First-principles data

Within PBEsol ΔSCF on r2SCAN+rVV10 geometries, an F atom (bonded to Zn of the surface) of reacted NF3 (split into FN (on O) and 2 × F (on Zn)) on clean wurtzite ZnO(101̄0) (coverage 0.75 × 10¹⁴ cm⁻²) (remark: its lab check passed, but had no case like this; other products may be lower; less sure, as electrons probably drifted into a level that the hole pulls down) is found to have a F 1s binding energy (referenced to the vacuum level of the adsorbate-free surface, calibrated to one measured line) of 688.11 eV.